## MoReS4 [Pmma], +1.5% uniaxial strain along [010]
PBE+D3(BJ) results
maximum first-shell S–neighbour separation r_max: 2.434 Å
⟨ε_⊥⟩: -0.386 %

## α-germanium monosulfide, +1.2% biaxial strain in the (100) plane
rev-vdW-DF2 results
maximum first-shell S–neighbour separation r_max: 2.478 Å
lattice strain Δd/d_0 of the (100) planes: -0.512 %

## TiSn3S6Se2 [Cm], +2.4% biaxial strain in the (001) plane
PBEsol results
maximum first-shell S–neighbour separation r_max: 2.682 Å
lattice strain Δd/d_0 of the (001) planes: -1.230 %

## W3ReS8 [Pmm2], +2.4% uniaxial strain along [001]
PBE+D3(BJ) results
maximum first-shell S–neighbour separation r_max: 2.461 Å
⟨ε_⊥⟩: -0.399 %